First-principles data

bare β-Ga$_{2}$O$_{3}$ (010) surface, surface O atom (bonded to Ga, and to Si of the adsorbate; 0.7 Å above the adsorbate-free surface's top heavy atom) beside reacted SiF4 (split into F3Si (on Ga and O) and F (on Ga)), adsorbate coverage of 0.73 per nm² | r2SCAN+rVV10 (remark: the surface is metastable, as it has a lower form; other products may be lower) | bond length O-Ga 1.83 Å | bond length O-Si (to the adsorbate) 1.58 Å
amorphous InGaZnO$_{4}$ with 6.9 OH groups/nm², surface O atom (bonded to Ga, Zn and In, and to In of the adsorbate; 2.0 Å below the adsorbate-free surface's top heavy atom) beside the adsorbed product of the step O-In(acac)2* + H2O → O-In(OH)(acac)* + Hacac (earlier: In(acac)3 binds at O-H and loses acac as Hacac), adsorbate coverage of 0.86 per nm² | r2SCAN+rVV10 (remark: one small patch, and a learned potential made the glass; the surface is metastable, as it has a lower form; the product may have lower forms) | bond length O-Ga 1.90 Å | bond length O-Zn 1.91 Å | bond length O-In 2.27 Å | bond length O-In (to the adsorbate) 2.26 Å